[r2SCAN+rVV10] diamond-cubic Ge (space group #227): incompressibility = 74 GPa; vs lab value: bulk modulus = 77.2 GPa